Simulation summary

## Bi4GeSe4 (space group P-3m1)
r2SCAN+D4 results
solar-weighted absorptance of a planar surface: 47 %
localized surface plasmon resonance quality factor −ε1/ε2 at 633 nm: 0.00
R at 633 nm: 53 %
polarised reflectance contrast ΔR at 633 nm: 6 points

## Sc2CoCuSn2 (space group P3m1)
r2SCAN+rVV10 results
solar-weighted absorptance of a planar surface: 51 %
luminous transmittance in daylight (10 nm film): 26 %
localized surface plasmon resonance quality factor −ε1/ε2 at 633 nm: 0.00
R at 633 nm: 48 %
color coordinate difference a* − b*: -2.5

## In4Bi3As (space group P-43m), wavelength: 532, thickness: 10
DFT-PBEsol results
solar-weighted absorptance of a planar surface: 55 %
luminous transmittance in daylight (10 nm film): 33 %
spectral width of the hyperbolic region: 0.00 eV
polarised reflectance contrast ΔR at 532 nm: 0 points

## Zr4Fe2N (space group Fd-3m)
DFT-r2SCAN results
solar-weighted absorptance of a planar surface: 43 %
luminous transmittance in daylight (200 nm film): 0.00 %
localized surface plasmon resonance quality factor −ε1/ε2 at 555 nm: 0.08
R at 555 nm: 54 %

## D019 Mn3Ga
DFT-r2SCAN results
solar-weighted absorptance of a planar surface: 46 %
luminous transmittance in daylight (10 nm film): 29.9 %
localized surface plasmon resonance quality factor −ε1/ε2 at 555 nm: 0.00
R at 555 nm: 46 %

## MnFeSn4 (space group I422)
DFT-r2SCAN results
solar-weighted absorptance of a planar surface: 36 %
luminous transmittance in daylight (10 nm film): 12 %
localized surface plasmon resonance quality factor −ε1/ε2 at 633 nm: 0.00
R at 633 nm: 62 %

## LaFeSi (space group P4/nmm)
DFT-r2SCAN results
solar-weighted absorptance of a planar surface: 49 %
luminous transmittance in daylight (10 nm film): 32 %
localized surface plasmon resonance quality factor −ε1/ε2 at 633 nm: 0.00
R at 633 nm: 45 %

## Ba5Ir6O18 (space group Im-3)
DFT-r2SCAN results
solar-weighted absorptance of a planar surface: 75 %
luminous transmittance in daylight (10 nm film): 73 %
localized surface plasmon resonance quality factor −ε1/ε2 at 633 nm: 0.00
R at 633 nm: 26 %
mean interband contribution to Im ε between 800 and 2500 nm: 8.8
spectrally averaged (700–1350 nm) volume-normalised absorption of a small nanosphere in water: 9.7 μm² per μm³

## ScCoSn (space group Pnma)
DFT-r2SCAN results
solar-weighted absorptance of a planar surface: 50 %
luminous transmittance in daylight (200 nm film): 0.00 %
localized surface plasmon resonance quality factor −ε1/ε2 at 555 nm: 0.00
R at 555 nm: 44 %

## Cr2AlC MAX phase (space group P63/mmc)
DFT-r2SCAN results
solar-weighted absorptance of a planar surface: 50 %
luminous transmittance in daylight (10 nm film): 26 %
localized surface plasmon resonance quality factor −ε1/ε2 at 633 nm: 0.00
R at 633 nm: 48 %
mean interband contribution to Im ε between 800 and 2500 nm: 23.8
spectrally averaged (700–1350 nm) volume-normalised absorption of a small nanosphere in water: 4.86 μm² per μm³

## MnFe4SiB2 (space group I4/mcm)
DFT-r2SCAN results
solar-weighted absorptance of a planar surface: 42 %
luminous transmittance in daylight (200 nm film): 0.00 %
localized surface plasmon resonance quality factor −ε1/ε2 at 555 nm: 0.12
R at 555 nm: 54 %
polarised reflectance contrast ΔR at 555 nm: 2 points

## Cr3Si-type Ti3Hg
DFT-r2SCAN results
solar-weighted absorptance of a planar surface: 37 %
luminous transmittance in daylight (10 nm film): 25 %
localized surface plasmon resonance quality factor −ε1/ε2 at 633 nm: 0.41
R at 633 nm: 64 %
mean interband contribution to Im ε between 800 and 2500 nm: 57.6
spectrally averaged (700–1350 nm) volume-normalised absorption of a small nanosphere in water: 3.4 μm² per μm³

## YCo2Ge2 (space group I4/mmm)
r2SCAN+rVV10 results
solar-weighted absorptance of a planar surface: 48 %
luminous transmittance in daylight (10 nm film): 36 %
localized surface plasmon resonance quality factor −ε1/ε2 at 633 nm: 0.00
R at 633 nm: 44 %
mean interband contribution to Im ε between 800 and 2500 nm: 24.4
spectrally averaged (700–1350 nm) volume-normalised absorption of a small nanosphere in water: 8.5 μm² per μm³

## chalcopyrite ZnGeSb2 (space group I-42d), wavelength: 633, thickness: 10
DFT-PBEsol results
solar-weighted absorptance of a planar surface: 53 %
luminous transmittance in daylight (10 nm film): 27 %
spectral width of the hyperbolic region: 0.00 eV
polarised reflectance contrast ΔR at 633 nm: 0 points
color coordinate difference a* − b*: 1.2

## Fe2CoB2 (space group P4/mbm)
DFT-r2SCAN results
solar-weighted absorptance of a planar surface: 42 %
luminous transmittance in daylight (10 nm film): 23 %
localized surface plasmon resonance quality factor −ε1/ε2 at 633 nm: 0.00
R at 633 nm: 53 %
polarised reflectance contrast ΔR at 633 nm: 2 points
mean interband contribution to Im ε between 800 and 2500 nm: 35.2

## Nb2Mn3Ir (space group P6_3/mmc)
DFT-r2SCAN results
solar-weighted absorptance of a planar surface: 39 %
luminous transmittance in daylight (10 nm film): 15 %
localized surface plasmon resonance quality factor −ε1/ε2 at 633 nm: 0.00
R at 633 nm: 59 %
mean interband contribution to Im ε between 800 and 2500 nm: 54.4
spectrally averaged (700–1350 nm) volume-normalised absorption of a small nanosphere in water: 3.23 μm² per μm³

## BaCuBi (space group P63/mmc), wavelength: 555, thickness: 200
DFT-PBEsol results
solar-weighted absorptance of a planar surface: 53 %
luminous transmittance in daylight (200 nm film): 0.00 %
spectral width of the hyperbolic region: 0.00 eV
polarised reflectance contrast ΔR at 555 nm: 10 points

## beta-Ti3Au (space group Pm-3n)
DFT-r2SCAN results
solar-weighted absorptance of a planar surface: 36 %
luminous transmittance in daylight (10 nm film): 25 %
localized surface plasmon resonance quality factor −ε1/ε2 at 633 nm: 0.72
R at 633 nm: 71 %
mean interband contribution to Im ε between 800 and 2500 nm: 53.8
spectrally averaged (700–1350 nm) volume-normalised absorption of a small nanosphere in water: 2.8 μm² per μm³

## LaCo5Ge3 (space group Cmcm)
DFT-r2SCAN results
solar-weighted absorptance of a planar surface: 45 %
luminous transmittance in daylight (10 nm film): 25 %
localized surface plasmon resonance quality factor −ε1/ε2 at 633 nm: 0.02
R at 633 nm: 55 %
mean interband contribution to Im ε between 800 and 2500 nm: 36.4
spectrally averaged (700–1350 nm) volume-normalised absorption of a small nanosphere in water: 4.6 μm² per μm³

## CoTi3Se6 (space group R-3)
DFT-r2SCAN results
solar-weighted absorptance of a planar surface: 60 %
luminous transmittance in daylight (10 nm film): 42 %
localized surface plasmon resonance quality factor −ε1/ε2 at 633 nm: 0.00
R at 633 nm: 37 %
mean interband contribution to Im ε between 800 and 2500 nm: 16.0
spectrally averaged (700–1350 nm) volume-normalised absorption of a small nanosphere in water: 7.0 μm² per μm³

## Y6In2O (space group Fm-3m)
r2SCAN+rVV10 results
solar-weighted absorptance of a planar surface: 46 %
luminous transmittance in daylight (200 nm film): 0.00 %
localized surface plasmon resonance quality factor −ε1/ε2 at 555 nm: 0.29
R at 555 nm: 53 %